DFT results

## tetragonal GeO₂, v(O)–As(Ge) complex, charge -1, atom: As with 5 O at 1.94 to 2.01 Å, part of the defect
HSE06 ΔSCF on r2SCAN geometries results
remark: such values missed their lab check
As 3d core-level binding energy shift relative to substitutional As on the Ge site in charge state +1: -2.51 eV

## zinc-blende BAs, v(As)–Be(B) complex, charge 0, atom: As with 3 B at 2.06 to 2.09 Å and 1 Be at 2.18 Å, 2.2 Å from the defect
HSE06 ΔSCF on r2SCAN geometries results
remark: such values missed their lab check; one k-point can split like atoms by about 0.3 eV
binding-energy shift of the As 3d photoemission peak from its position in the defect-free material: -0.64 eV

## GaAs, v(As)–Mg(Ga) complex, charge +2, atom: As with 3 Ga at 2.42 to 2.45 Å and 1 Mg at 2.49 Å, 2.5 Å from the defect
PBEsol ΔSCF on r2SCAN geometries results
remark: such values missed their lab check; one k-point can split like atoms by about 0.3 eV
binding-energy shift of the As 3d photoemission peak from its position in the defect-free material: 0.03 eV

## As-terminated In₀.₅Ga₀.₅As(001)/Al₂O₃ heterostructure, As atom (bonded to 1 O at 1.79 Å, 1 Ga at 2.56 Å and 1 In at 2.70 Å; bonded to the added O; 0.9 Å into the In0.5Ga0.5As from the interface) at an As dangling bond (backed by one As, one Ga and one In) with O in place of the As (charge 0; 1.5 Å into the In0.5Ga0.5As from the interface) in a stack
HSE06 ΔSCF results
remark: atoms' shifts narrowly missed their lab check; one small model of the interface; the alloy is an ordered stand-in
As 3d CLS vs. the mean BE in the defect-free In₀.₅Ga₀.₅As interior: 0.38 eV

## wurtzite GaN (P63mc), As on N's site next to interstitial Li, charge +1, atom: As with 4 Ga at 2.26 to 2.28 Å and 1 Li at 2.56 Å, part of the defect
PBEsol ΔSCF on r2SCAN geometries results
remark: such values missed their lab check
As 3d core-level binding energy shift relative to substitutional As on the Ga site in charge state +2: -4.21 eV